Simulation summary

Formula & Symmetry & Theory & Result \\
\hline
Sn5SbSe4 & I4/m & r2SCAN+rVV10 & interband ε2 (0.5 eV) 29; interband ε2 (0.75 eV) 22; interband ε2 (1 eV) 26; interband ε2 (1.25 eV) 32; interband ε2 (1.5 eV) 35; interband ε2 (2 eV) 43 \\
C14 LaOs2 & - & r2SCAN & density 15 g/cm³ \\
C23H45N3O3 & P1 & HSE06 & computed least direct gap 6.53 eV; computed band gap with spin-orbit coupling 6.39 eV \\
In8Bi & I4/mmm & r2SCAN & mean Bader basin volume (In) 26.7 Å³; mean Bader basin volume (Bi) 32.2 Å³ \\
Mo3B2 & P4/mbm & r2SCAN & absorption of a small sphere in water (400 to 700 nm) 13 μm²/μm³; absorption of a small sphere in water (700 to 1350 nm) 3.3 μm²/μm³ \\
ZrTaAlC & P-3m1 & r2SCAN & absorption of a small sphere in water (400 to 700 nm) 13 μm²/μm³; absorption of a small sphere in water (700 to 1350 nm) 5.9 μm²/μm³ \\
Rb2MoOCl5 & I4mm & r2SCAN+U+rVV10 & nearest neighbours (Mo–O) 1.68 Å; nearest neighbours (Mo–Cl) 2.41 Å; nearest neighbours (Rb–Cl) 3.44 Å \\
Yb2Fe17 & P63/mmc & r2SCAN & sizes of spin moments (with spin-orbit coupling, Yb) 0.17 μB; net spin moment (with spin-orbit coupling) 45.03 μB per formula unit \\
UNiRuPt & Pmmm & r2SCAN & mean Bader basin volume (U) 16.7 Å³; mean Bader basin volume (Ni) 11.8 Å³; mean Bader basin volume (Ru) 15.4 Å³; mean Bader basin volume (Pt) 18.3 Å³ \\
Sc2Pt3Zn2 & C2/m & r2SCAN & absorption of a small sphere in water (400 to 700 nm) 21 μm²/μm³; absorption of a small sphere in water (700 to 1350 nm) 5.4 μm²/μm³ \\
PdPt2Zn4 & I4/mmm & r2SCAN & nearest neighbours (Pd–Zn) 2.60 Å; nearest neighbours (Pt–Zn) 2.60 Å \\
AgBO2 & C2/m & r2SCAN & nearest neighbours (B–O) 1.47 Å; nearest neighbours (Ag–O) 2.16 Å \\
AuNb2S6 & C2/m & r2SCAN+rVV10 & mean Bader basin volume (Au) 19.6 Å³; mean Bader basin volume (Nb) 11.8 Å³; mean Bader basin volume (S) 22.5 Å³ \\
BaCaAu3 & Cmcm & r2SCAN & states at Fermi level with spin-orbit coupling 0.44 per eV per atom \\
La5Sn3As & P63/mcm & r2SCAN & nearest neighbours (La–As) 2.98 Å; nearest neighbours (La–Sn) 3.37 Å \\
Ca2Ga3Sn & Cm & r2SCAN & wavelength (dip in reflectance) 620 nm; reflectance (dip in reflectance) 50 % \\